DFT results

Crystal, Space group, Theory, Result
Sn2PbTe4, "R3m, #160", r²SCAN+rVV10, crystallographic density Dx 6.93 g/cm3; atomisation energy per atom 3.13 eV atom⁻¹; density of states at the Fermi energy 0.575 per eV per atom
In5Li2As3Te4, "Cmc21, #36", r²SCAN+rVV10, crystallographic density Dx 5.15 g/cm3; signed distance to the hull of all other phases (positive above) 13 meV atom⁻¹; atomisation energy per atom 3.12 eV atom⁻¹